compound & case & theory & remark & valence band maximum below the vacuum level [eV] \\
\hline
ordered Ge0.5Sn0.5Se2 & 2D sheet & WC & - & 5.73 \\
ZrSSe & sheet, -1.5% biaxial strain in its plane & optB88-vdW & doubtful & 5.97 \\
Bi3SbSeSTe4 & sheet & DFT (PBEsol) & doubtful & 5.27 \\
tungsten sulfide (WS2) & 2D sheet, +2% in-plane biaxial strain & hybrid DFT (HSE06) & - & 6.22 \\
BiSbTe3 & 2D sheet, -3% in-plane biaxial strain & PBE+D3(BJ) & - & 4.74 \\
GeBiSbTe4 & 2D sheet, ε = +3% along the shortest lattice translation, zero transverse strain & DFT (LDA) & doubtful & 4.62 \\
SnSSe & 2D sheet, +6% in-plane biaxial strain & r2SCAN+D3(BJ) & doubtful & 6.82 \\
GeYSbSe4 & 2D sheet, using the GeBiSbSe4 cell parameters & DFT (PBE) & - & 5.84 \\
MnCl2 & sheet & WC & - & 6.15 \\
InSe & sheet & DFT (PBEsol) & - & 6.00 \\
molybdenum telluride (MoTe2) & 2D sheet & DFT (PBEsol) & - & 4.94 \\
BiIn2SbTe6 & sheet, +2% uniaxial strain along a shortest lattice vector, other dimensions held & SCAN & - & 5.34 \\
ScSb3Se2Te4 & 2D sheet, in-plane uniaxial ε = +4.8%, ⊥ shortest lattice translation & DFT (PBE) & doubtful & 4.94 \\
ordered Hf0.75Ti0.25S0.25Se1.75 & 2D sheet & LAK & - & 5.76 \\
zirconium tin sulfide (ZrSnS4) & 2D sheet & hybrid DFT (HSE06) & - & 7.17 \\
indium gallium telluride (InGa5Te6) & 2D sheet, +2.4% in-plane biaxial strain & r2SCAN+D3(BJ) & - & 5.44 \\
Sb2S3 & 2D sheet & DFT (LDA) & - & 5.55 \\
tin platinum selenide (SnPtSe4) & 2D sheet & AM05 & - & 5.35 \\
zinc scandium selenide (ZnSc2Se4) & 2D sheet & DFT (PBEsol) & - & 5.39 \\
ScBiSe2Te & sheet & revPBE & doubtful & 4.91 \\
ZrPtS4 & sheet, -0.8% uniaxial strain along a shortest lattice vector & DFT (PBE) & - & 6.06 \\
PbSeO3 & 2D sheet, +1.5% in-plane biaxial strain & r2SCAN+SOC & - & 6.26 \\
gallium iodide (GaI3) & 2D sheet & DFT (PBEsol) & - & 5.84 \\
GaTeCl & sheet & DFT (PBE) & - & 6.65 \\
tin sulfide (SnS2) & 2D sheet, +1.5% in-plane biaxial strain & DFT (PBE) & - & 6.91 \\
GeBi2Se2Te2 & 2D sheet & DFT (PBE) & doubtful & 5.90 \\
Pb2SSe & sheet & DFT (LDA) & doubtful & 4.53 \\
ordered W0.5Mo0.5Se2 & 2D sheet, using the WMoS4 cell parameters & DFT (PBEsol) & - & 5.12 \\
Bi2GaSbTe6 & 2D sheet & DFT (r2SCAN) & doubtful & 5.25 \\
GaBCO & sheet, on the lattice of AlBCO & DFT (LDA) & doubtful & 6.66 \\
GeS & 2D sheet, -1.2% in-plane biaxial strain & revPBE & - & 5.10 \\
gallium sulfide (GaS) & 2D sheet & DFT (r2SCAN) & - & 6.51 \\